DFT results

| Crystal | System | Functional | Remark | Shortest bond length Co-Co [Å] | Longest bond length Co-Co [Å] | Bond length Co-Si (to the adsorbate) [Å] |
|---|---|---|---|---|---|---|
| bare Co(0001) surface | surface Co atom (bonded to 9 Co, and to Si of the adsorbate; level with the adsorbate-free surface's top heavy atom) beside the adsorbed product of the step SiH3(NiPr2) → SiH3* + NiPr2*, adsorbate coverage of 1.19 per nm² | r²SCAN+rVV10 | the product may have lower forms | 2.37 | 2.57 | 2.23 |